Simulation summary

When Sr2Ag4TeS3 [Amm2, No. 38] is calculated with GGA-PBEsol (remark: doubtful: it relaxed to a cell whose proportions differ from the given one's by over 8%), the average high-frequency dielectric constant is 9.857 and the zero-frequency electronic refractive index (directional average) is 3.139.
We ran GGA-PBEsol on KGaPH [P3m1, No. 156] and found that its average high-frequency dielectric constant is 6.642 and its zero-frequency electronic refractive index (directional average) is 2.577.
When Rb4ZnP2 [R-3m, No. 166] is calculated with GGA-PBEsol (remark: doubtful), the average high-frequency dielectric constant is 4.824 and the zero-frequency electronic refractive index (directional average) is 2.196.
When CdZn3Se3Te [R3m, No. 160] is calculated with GGA-PBEsol (remark: doubtful), the average high-frequency dielectric constant is 8.532 and the zero-frequency electronic refractive index (directional average) is 2.921.